| crystal | symmetry | system | theory | remark | result |
|---|---|---|---|---|---|
| SnAu₂H₈ | P1̄ | ε_[100] = +1.6%, uniaxial | r2SCAN+D3(BJ) | - | E(ε) − E(0) 0.139 meV/atom; uniaxial stress (tension positive) 0.467 GPa |
| Pd5AuSn3 | P63/mcm | at 5 GPa | DFT-r2SCAN | - | volume per atom 16.6 Å³/atom |
| TiCoNiAl | P4/nmm | - | DFT-r2SCAN | doubtful: it includes the strain energy of another functional's geometry | energy relative to the F4̄3m ordering 138.9 meV/atom |
| Cd6S5Se | R3m | - | DFT-r2SCAN | - | computed energy gap 1.20 eV |
| Pb₂Hg₃Te₅ | I4̄m2 | - | DFT-HSE06 | - | computed energy gap 0.78 eV |
| AuSnSb | P3m1 | - | SevenNet-l3i5 (machine-learned potential) | - | volume per atom 25.9 Å³/atom |
| Zr₂ScRh₃ | Immm | - | DFT-PBEsol | - | volume per atom 17.2 Å³/atom |
| In₃Ga₃AsSb₅ | Pmm2 | - | BEEF-vdW | doubtful | optical constant n at 193 nm 0.651 |